According to HSE06 on r2SCAN+rVV10 geometries, antipolar orthorhombic ZrO<sub>2</sub> (Pbca) with 3.12% of the cations replaced by Sc and 1.56% of the anions by Cl (fully relaxed, single Zr<sub>31</sub>ScO<sub>63</sub>Cl SQS) (remark: not checked against measurements) has an energy above the polar orthorhombic phase (Pca2_1) of -8.5 meV per formula unit.